First-principles data

gas-phase negative ion formation via e⁻ + AsH2Cl → AsH2 + Cl⁻ by B2GP-PLYP-D3(BJ)//ωB97X-D3(BJ) (remark: not checked against measurements) -> 0 K thermochemical threshold energy -0.44 eV
gas-phase dissociative ionization e⁻ + Nb(O)Me3 → NbMe3 + O⁺ + 2 e⁻ by PBE0-D3(BJ)//ωB97X-D3(BJ) (remark: not checked against measurements) -> 0 K thermochemical threshold energy 21.68 eV
gas-phase ion-pair formation e⁻ + SnMe3Et → SnMe3⁻ + C2H5⁺ + e⁻ by PBE0-D3(BJ)//ωB97X-D3(BJ) (remark: not checked against measurements) -> 0 K thermochemical threshold energy 9.37 eV
dissociative (e,2e) reaction of gas-phase SbOF3 leading to neutral SbOF2 and the F⁺ ion by PBE0-D3(BJ)//ωB97X-D3(BJ) (remark: not checked against measurements) -> 0 K thermochemical threshold energy 20.89 eV
SiH3O⁺ (rearranged structure) + GeCl3⁻ ion-pair channel of electron collisions with GeCl3(OSiH3) in the gas phase by ωB97M-V//ωB97X-D3(BJ) (remark: not checked against measurements) -> 0 K thermochemical threshold energy 6.54 eV
SnF⁻ + O dissociation channel of electron attachment to an isolated SnOF molecule by CCSD(T)//ωB97X-D3(BJ) (remark: not checked against measurements) -> 0 K thermochemical threshold energy 2.29 eV
gas-phase dissociative ionization e⁻ + InHMeCl → InHMe + Cl⁺ + 2 e⁻ by CCSD(T)//ωB97X-D3(BJ) (remark: not checked against measurements) -> 0 K thermochemical threshold energy 17.17 eV
process e⁻ + CF3OCH3 → CF3O + CH3⁻ (dissociative attachment, gas phase), parent molecule: methyl trifluoromethyl ether by PBE0-D3(BJ)//ωB97X-D3(BJ) (remark: not checked against measurements) -> 0 K thermochemical threshold energy 4.04 eV
dissociative (e,2e) reaction of gas-phase SnHI leading to neutral SnH and the I⁺ ion by PBE0-D3(BJ)//ωB97X-D3(BJ) (remark: not checked against measurements) -> 0 K thermochemical threshold energy 13.11 eV
the gas-phase dissociative electron attachment e⁻ + AsF2Br → AsF2⁻ + Br by CCSD(T)//ωB97X-D3(BJ) (remark: not checked against measurements) -> 0 K thermochemical threshold energy 1.68 eV
dissociative ionization of gas-phase CHBrI by electron impact to give CBrI⁺ + H + 2e⁻ by r²SCAN-D4//ωB97X-D3(BJ) (remark: not checked against measurements) -> 0 K thermochemical threshold energy 12.09 eV
dissociative (e,2e) reaction of gas-phase SiHCl2 leading to neutral SiHCl and the Cl⁺ ion by CCSD(T)//ωB97X-D3(BJ) (remark: not checked against measurements) -> 0 K thermochemical threshold energy 16.19 eV
dissociative (e,2e) reaction of gas-phase IrF3Cl leading to neutral IrF3 and the Cl⁺ ion by ωB97M-V//ωB97X-D3(BJ) (remark: not checked against measurements) -> 0 K thermochemical threshold energy 15.76 eV
dissociative (e,2e) reaction of gas-phase SiCl(OH) leading to neutral Si(OH) and the Cl⁺ ion by r²SCAN-D4//ωB97X-D3(BJ) (remark: not checked against measurements) -> 0 K thermochemical threshold energy 17.65 eV
gas-phase dissociative electron attachment e⁻ + GaMe → Ga⁻ + CH3 by B2GP-PLYP-D3(BJ)//ωB97X-D3(BJ) (remark: not checked against measurements; an atom's spin-orbit lowering may be too small) -> 0 K thermochemical threshold energy 2.46 eV
the gas-phase ion-pair formation e⁻ + MoMe(CO)3 → MoMe(CO)2⁻ + CO⁺ + e⁻ by CCSD(T)//ωB97X-D3(BJ) (remark: not checked against measurements; a ground state's spin is unsure) -> 0 K thermochemical threshold energy 13.87 eV